Calculated properties

HfO₂ (hafnium oxide), Hf primary knock-on atom (PKA), monoclinic baddeleyite structure, axes a < b < c, β = 99°, bonded to 7 O, 192-atom cell at 0 K, kicked along [-1 0.71 -0.52], 22° from pointing at a bonded neighbour, on a line that passes 0.8 Å from the O atom 4.9 Å ahead by r2SCAN molecular dynamics (remark: this method missed its lab check in oxides; from the kinematics of one head-on collision with a free atom) → threshold Xe ion energy for any lasting displacement damage 31.8 eV, knock-on threshold Eth (incident electron energy, any stable defect) 1180 keV